HSE06 gives the Fe interstitial in α-Al2O3 (charge +3, spin 1/2, about Ci symmetry, nucleus: Al with 6 O at 1.80 to 1.97 Å and 1 Fe at 2.27 Å, 2.27 Å from the atom with the most spin, mean of 2 alike) (remark: the isotropic part lacks core polarization) a principal ²⁷Al hyperfine coupling of smallest magnitude of -0.25 MHz, an aluminum-27 A-tensor principal value ranked second by magnitude of -4.44 MHz and a principal ²⁷Al hyperfine coupling of largest magnitude of -4.53 MHz.
HSE06 predicts that B on Al's site next to a vacancy of Al in wurtzite AlN in P63mc (charge -2, spin 1/2, about C1 symmetry, nucleus: Al with 4 N at 1.87 to 1.95 Å, 1.95 Å from the atom with the most spin) (remark: the isotropic part lacks core polarization) has a principal ²⁷Al hyperfine coupling of smallest magnitude of -24.0 MHz, an aluminum-27 A-tensor principal value ranked second by magnitude of -26.5 MHz and a principal ²⁷Al hyperfine coupling of largest magnitude of -27.0 MHz.